Simulation summary

4H-SiC in P6₃mc, substitutional magnesium impurity at the silicon site, polytype 4H, k site of the Si sublattice, defect charge +1, total spin 3/2, point group ≈ C3v; DD-PBE0 on HSE06 geometries; net spin on all the C atoms: 2.74 electrons; net spin on all the Mg atoms: 0.14 electrons; net spin on all the Si atoms: 0.12 electrons